Simulation summary

We ran GGA-PBEsol on In₂Al₆AsPSb₆ (space group Cm, monoclinic) and found that its mixing energy relative to InAl₃AsSb₃ and InAl₃PSb₃ in the Pm structure is 0.126 meV/atom.